DFT results

Calculations on the reaction [C2H2N3]* + Mo(CO)6 → [C2H2N3]Mo(CO)5* + CO at a full inhibitor layer of 1,2,4-triazole (bound by triazole + OH* → C2H2N3* + H2O; 3.4 per nm²), less one molecule per cell, on a-SiO2 with a surface OH coverage of 4.1 per nm² (surface cell area 1.45 nm², p = 10 Pa) with transition-state theory on optB88-vdW//r²SCAN+rVV10 (remark: not checked against measurements; from a constrained structure, not a true saddle; one patch of a glass that a learned potential made; the slab has a lower form; with estimated vibrations) yield a log10(r_net / s⁻¹) per site at 150 °C, competing reactions neglected of -7.9, a log10(r_net / s⁻¹) per site at 250 °C, competing reactions neglected of -6.4 and a log10(r_net / s⁻¹) per site at 350 °C, competing reactions neglected of -5.5.